formula; space group; functional; remark; result
Ca4BiPO; I4mm; r²SCAN; signs depend on the cell's orientation; "second-order nonlinear coefficient d33 7.72 pm/V; second-order nonlinear coefficient d31 -2.84 pm/V"
rubidium hexafluorotitanate(IV); P6_3mc; r²SCAN; signs depend on the cell's orientation; "second-order nonlinear coefficient d31 0.06 pm/V; second-order nonlinear coefficient d33 -0.03 pm/V"
Bi3W2SbO12; P1; r²SCAN; signs depend on the cell's orientation; "second-order nonlinear coefficient d22 11.2 pm/V; second-order nonlinear coefficient d16 6.02 pm/V; second-order nonlinear coefficient d23 5.90 pm/V; second-order nonlinear coefficient d11 -2.35 pm/V; second-order nonlinear coefficient d33 -1.45 pm/V; second-order nonlinear coefficient d13 -0.55 pm/V"
BaGaAlO4; C2; r²SCAN; signs depend on the cell's orientation; "second-order nonlinear coefficient d23 1.14 pm/V; second-order nonlinear coefficient d22 -0.53 pm/V; second-order nonlinear coefficient d16 -0.45 pm/V; second-order nonlinear coefficient d14 -0.36 pm/V"